{"formula": "Ti2ZrVGe2", "sg": "P-4m2, no. 115", "xc": "HSE12s+SOC", "electronic density of states near the Fermi level (within about 0.4 eV) [states/eV per atom]": 0.622, "mixing energy relative to TiVGe and TiZrGe in the P4/nmm structure [meV atom⁻¹]": 33.18}
{"formula": "δ-NiIn", "sg": "Pm-3m, no. 221", "xc": "HSE", "electronic density of states near the Fermi level (within about 0.4 eV) [states/eV per atom]": 0.349}